Simulation summary

At the WC level, Ga in I-43d (+1% biaxial strain in the (111) plane) shows a near-Fermi-level density of states (DOS, window half-width ≈ 0.2 eV) of 0.400 states/eV per atom.

At the GGA-PBE level, MoSi2-type Ti$_{2}$Zn in No. 139 shows a near-Fermi-level density of states (DOS, window half-width ≈ 0.2 eV) of 0.999 states/eV per atom, a mean Fermi speed of 2.692 10⁵ m/s, a Hill shear modulus of 47.98 GPa, a Young's modulus E in the Hill approximation of 126.0 GPa, a C$_{11}$ of 177.2 GPa and a C$_{12}$ of 50.33 GPa.

At the GGA-PBE level, InBSb$_{2}$ in No. 156 shows a near-Fermi-level density of states (DOS, window half-width ≈ 0.2 eV) of 0.254 states/eV per atom and a mean Fermi speed of 4.766 10⁵ m/s.

At the DFT-LDA level, Ti$_{4}$CN$_{2}$ in No. 139 shows a near-Fermi-level density of states (DOS, window half-width ≈ 0.2 eV) of 0.592 states/eV per atom.

At the GGA-PBEsol level, IrWO$_{5}$ in No. 38 (-1% [010] uniaxial strain) shows a near-Fermi-level density of states (DOS, window half-width ≈ 0.2 eV) of 0.236 states/eV per atom, a strain energy per atom of 1.645 meV atom⁻¹ and a uniaxial tensile stress (negative in compression) of -4.153 GPa.

At the r²SCAN level, Ti2Ag in P63/mmc shows a near-Fermi-level density of states (DOS, window half-width ≈ 0.2 eV) of 1.127 states/eV per atom, a DOS spin polarization near E$_{F}$ of -7.92 % and a largest atomic spin magnetic moment of 1.171 Bohr magnetons.

At the GGA-PBE level, InAuO in Cmme (remark: doubtful) shows a near-Fermi-level density of states (DOS, window half-width ≈ 0.2 eV) of 0.066 states/eV per atom.

At the GGA-PBEsol level, ordered InP$_{0.5}$Sb$_{0.5}$ in No. 166 shows a near-Fermi-level density of states (DOS, window half-width ≈ 0.2 eV) of 0.472 states/eV per atom and a mean Fermi speed of 8.131 10⁵ m/s.

According to LAK, NiAl$_{2}$ in No. 71 (+2.4% shear, axes [010] and [001]) has a near-Fermi-level density of states (DOS, window half-width ≈ 0.2 eV) of 0.265 states/eV per atom and a mean Fermi speed of 7.490 10⁵ m/s.

At the GGA-PBEsol level, Au$_{2}$CuInSn$_{4}$ in No. 10 (+0.75% [100] uniaxial strain) shows a near-Fermi-level density of states (DOS, window half-width ≈ 0.2 eV) of 0.417 states/eV per atom, a strain energy per atom of 0.258 meV atom⁻¹ and a uniaxial tensile stress (negative in compression) of 0.503 GPa.

At the GGA-PBEsol level, Ni$_{2}$CuAl$_{3}$ in No. 6 (-0.75% (100) biaxial strain) shows a near-Fermi-level density of states (DOS, window half-width ≈ 0.2 eV) of 0.431 states/eV per atom, a strain energy per atom of 0.860 meV atom⁻¹ and a half-trace of the in-plane stress tensor (compression negative) of -1.259 GPa.

According to GGA-PBE, TaAl2 in Cmmm has a near-Fermi-level density of states (DOS, window half-width ≈ 0.2 eV) of 0.462 states/eV per atom.